Within r2SCAN, an Ar interstitial defect (Ar_i) in RhSi in Pnma, no. 62 (another low site, Ar takes a site of Si and pushes that atom out, Ar next to 6 Rh and 1 Si, host Si displaced off the lattice sites, 0.51 Å from the nearest ideal Si site) is found to have a nearest Ar–Rh separation of 2.36 Å and a nearest Ar–Si separation of 2.80 Å.